Calculated properties

RPBE predicts that hexagonal yttrium bismuth phosphide Y2BiP3 (space group P-6m2) has a calculated band gap of 0.00 eV.

AM05 predicts that In4As3P (space group P-43m) (+0.75% uniaxial strain along [001]) has a calculated band gap of 0.00 eV.